DFT-HSE06 gives interstitial O near the interface of amorphous HfO2 on amorphous InGaZn4O7 (4.0 Å into the amorphous InGaZn4O7 from interface 2, bonded to 1 O at charge +2, bonded to 4 Zn at charge -2) (remark: one site in one model) a total spin magnetisation in charge state +2 of 2 μB, a d(O–O), shortest bond of the O atom, q = +2 of 1.198 angstrom, an intrinsic atomic orbital charge, O atom, q = +2 of 0.05 e and a highest Hirshfeld atomic spin density, on O, q = +2 of 0.96 μB.
HSE06-D3(BJ) on r²SCAN+rVV10 geometries gives 1H-MoS₂ monolayer (free-standing) with one upper-face S replaced by O, plus one P atom (where it lands from above) (remark: bonds of the sheet break open) a total spin moment M_s of 1 μB and a calculated occupied–unoccupied gap at the Brillouin-zone centre (81-atom periodic sheet) of 1.08 eV.
DFT-HSE06 predicts that As on W's site in free-standing monolayer 2H-WSe2 (remark: such sites, shapes and spins missed their lab check) has a total spin magnetization for charge state +1 of 0.0 μB, a nearest-neighbor As–Se distance in charge state +1 of 2.52 angstrom, a q_Bader(As), charge state +1 of 0.48 e, a total spin magnetization for charge state 0 of 1 μB, a nearest-neighbor As–Se distance in charge state 0 of 2.51 angstrom and a q_Bader(As), charge state 0 of 0.51 e.
DFT-HSE06 gives an O vacancy near the interface of amorphous Al2O3 on ZnO(11-20) (2.4 Å into the ZnO from interface 2, at a site bonded to 4 Zn) (remark: one site in one model) a total spin magnetisation in charge state 0 of 0.00 μB and a minimum Zn–Zn distance across the vacancy (q = 0) of 2.70 angstrom.
DFT-HSE06 gives the Si3≡C• center with its central C replaced by Al near the polar-face 4H-SiC/SiO₂ interface (interface 2 (SiO₂ on the carbon face, (000-1), of 4H-SiC), 0.9 Å into the 4H-SiC) (remark: one site in one model; its depth differs with its charge) a total spin magnetisation in charge state -2 of 0.00 μB, a shortest bond length of the Al atom, to Si, charge state -2 of 2.349 angstrom and an intrinsic atomic orbital charge, Al atom, q = -2 of -0.29 e.
DFT-HSE06 predicts that Cu replacing Ga, plus added H, near the interface of an amorphous SiO₂ layer on amorphous InGaZnO₄ (z = 2.8 Å into amorphous InGaZnO₄, with z = 0 at interface 1) (remark: one site in one model) has a total spin magnetisation in charge state -1 of 0.00 μB.
DFT-HSE06 predicts that V_O–H complex near the a-ZrO₂/a-SiO₂ interface (z = 0.3 Å into amorphous ZrO₂, with z = 0 at interface 1) (remark: one site in one model; the passivant doesn't stay bonded at the defect) has a total spin magnetisation in charge state +2 of 1 μB, a shortest bond length of the H atom, to O, charge state +2 of 0.976 angstrom, an intrinsic atomic orbital charge, H atom, q = +2 of 0.39 e and a highest Hirshfeld atomic spin density, on Zr, q = +2 of 0.38 μB.
DFT-HSE06 predicts that interstitial H near the interface of orthorhombic Hf0.5Zr0.5O2(100) on amorphous SiO2 (1.8 Å into the amorphous SiO2 from interface 1, bonded to 1 O at charge +1, bonded to 1 Si at charge -1) (remark: one site in one model) has a total spin magnetisation in charge state -1 of 0.00 μB, a shortest bond length of the H atom, to Si, charge state -1 of 1.469 angstrom and an intrinsic atomic orbital charge, H atom, q = -1 of -0.17 e.
DFT-HSE06 gives O-vacancy defect near the interface between Si₂N₂O and Si(001) (site in the amorphous Si₂N₂O film, 2.3 Å off interface 1, CN = 2 (Si)) (remark: one site in one model) a total spin magnetisation in charge state 0 of 0.00 μB and a minimum Si–Si distance across the vacancy (q = 0) of 2.48 angstrom.
HSE06-D3(BJ) on r²SCAN+rVV10 geometries predicts that S/h-BN (one atom on a free-standing monolayer with a single B vacancy) (at its landing spot on the sheet) has a total spin moment M_s of 1 μB and a calculated occupied–unoccupied gap at the Brillouin-zone centre (71-atom periodic sheet) of 2.39 eV.
DFT-HSE06 predicts that interstitial hydrogen close to the interface between HfO₂ and GaN(0001) (3.9 Å from interface 1 into the amorphous HfO₂ layer, Ga-polar GaN(0001) in contact with a-HfO₂, +1 charge state bonded to 1 O, -1 charge state bonded to 3 Hf) (remark: one site in one model; its depth differs with its charge) has a total spin magnetisation in charge state -1 of 0.00 μB, a shortest bond length of the H atom, to Hf, charge state -1 of 2.034 angstrom and an intrinsic atomic orbital charge, H atom, q = -1 of -0.27 e.
DFT-HSE06 predicts that a near-interface In vacancy at Al₂O₃ on cation-terminated In₀.₅Ga₀.₅As(001) (9.3 Å into the In0.5Ga0.5As from interface 2, the lower cation-terminated (001) face of In0.5Ga0.5As against Al2O3, at a site bonded to 4 As) (remark: one site in one model) has a total spin magnetisation in charge state -3 of 0.00 μB and a minimum As–As distance across the vacancy (q = -3) of 3.45 angstrom.
DFT-HSE06 predicts that V_O–H complex near the a-Al₂O₃/a-SiO₂ interface (z = 0.5 Å into amorphous Al₂O₃, with z = 0 at interface 2) (remark: one site in one model) has a total spin magnetisation in charge state 0 of 1 μB, a shortest bond length of the H atom, to Al, charge state 0 of 1.618 angstrom, an intrinsic atomic orbital charge, H atom, q = 0 of -0.25 e and a highest Hirshfeld atomic spin density, on Al, q = 0 of 0.35 μB.
DFT-HSE06 gives V_O–N complex near the a-Al₂O₃/a-InGaZnO₄ interface (z = 1.4 Å into amorphous Al₂O₃, with z = 0 at interface 2) (remark: one site in one model; the passivant doesn't stay bonded at the defect) a total spin magnetisation in charge state +5 of 0.00 μB, a shortest bond length of the N atom, to O, charge state +5 of 1.188 angstrom and an intrinsic atomic orbital charge, N atom, q = +5 of 0.39 e.
DFT-HSE06 predicts that an O vacancy near the interface of amorphous La2O3 on amorphous SiO2 (2.2 Å into the amorphous La2O3 from interface 2, at a site bonded to 4 La) (remark: one site in one model) has a total spin magnetisation in charge state 0 of 0.00 μB, a minimum La–La distance across the vacancy (q = 0) of 3.85 angstrom and a highest Hirshfeld atomic spin density, on La, q = 0 of -0.19 μB.
DFT-HSE06 gives an As vacancy near the interface of pseudomorphic Al₀.₂₅Ga₀.₇₅As on GaAs(001) (7.8 Å into Al₀.₂₅Ga₀.₇₅As from interface 2, local environment 1 Al + 3 Ga) (remark: one site in one model) a total spin magnetisation in charge state +1 of 0.00 μB and a smallest Al-Ga spacing across the vacancy for defect charge +1 of 2.99 angstrom.
DFT-HSE06 predicts that an extra Co atom at an interstitial site inside free-standing monolayer InSe (remark: such sites, shapes and spins missed their lab check) has a total spin magnetization for charge state 0 of 1 μB, a nearest-neighbor Co–In distance in charge state 0 of 2.65 angstrom, a q_Bader(Co), charge state 0 of -0.24 e, a nearest-neighbor Co–In distance in charge state -1 of 2.55 angstrom and a q_Bader(Co), charge state -1 of -0.36 e.
DFT-HSE06 gives a Ge dangling bond (backed by two Si and one Ge) with N in place of the Ge near the interface of SiO2 on relaxed Si0.5Ge0.5(001) (z = 0.5 Å into Si₀.₅Ge₀.₅, with z = 0 at interface 2) (remark: one site in one model) a total spin magnetisation in charge state -2 of 0.00 μB, a shortest bond length of the N atom, to Si, charge state -2 of 1.639 angstrom and an intrinsic atomic orbital charge, N atom, q = -2 of -1.13 e.
rev-vdW-DF2 on r²SCAN+rVV10 geometries gives one F atom on free-standing monolayer 1H-MoS2 with one S vacancy in the upper face (where it lands from above) a total spin moment M_s of 1 μB.
DFT-HSE06 gives an O vacancy with 2 N in place of 2 O beside it near the interface of Al2O3 on Si(001) (0.2 Å deep in a-Al₂O₃ from interface 1 (top (001) surface of Si)) (remark: one site in one model) a total spin magnetisation in charge state -2 of 0.00 μB.
DFT-HSE06 predicts that a single Zr atom adsorbed on a suspended h-BN monolayer (remark: such sites, shapes and spins missed their lab check) has a total spin magnetization for charge state +2 of 2 μB, a nearest-neighbor Zr–N distance in charge state +2 of 2.35 angstrom, a q_Bader(Zr), charge state +2 of 1.54 e, a total spin magnetization for charge state +1 of 3 μB, a nearest-neighbor Zr–N distance in charge state +1 of 2.46 angstrom and a q_Bader(Zr), charge state +1 of 0.99 e.
DFT-HSE06 predicts that an O vacancy with added 2 F near the interface of orthorhombic Hf0.5Zr0.5O2(100) on amorphous Al2O3 (0.7 Å into the amorphous Al2O3 from interface 1) (remark: one site in one model) has a total spin magnetisation in charge state +2 of 0.00 μB.
HSE06-D3(BJ) on r²SCAN+rVV10 geometries gives one N atom on free-standing graphene with a 21.8° tilt boundary of pentagons and heptagons (at the transition state for passing through) (remark: bonds of the sheet break open) a total spin moment M_s of 1 μB.
DFT-HSE06 predicts that an Al vacancy near the interface of Si₃N₄ on the polar faces of Al₀.₂₅Ga₀.₇₅N (3.9 Å deep in Al₀.₂₅Ga₀.₇₅N from interface 2, the N-polar (000-1) face of Al₀.₂₅Ga₀.₇₅N in contact with Si₃N₄, 4-fold N coordinated) (remark: one site in one model; the defect moves or rebonds away from this site) has a total spin magnetisation in charge state +3 of 0.00 μB and a minimum N–N distance across the vacancy (q = +3) of 1.26 angstrom.